Calculated properties

## Cs2SnBr4Cl2 in I4/mmm
HSEsol results
remark: doubtful: it includes the strain energy of another functional's geometry
energy of mixing from Cs2SnCl6 and Cs2SnBr6 in the Fm-3m structure: 3.451 meV/atom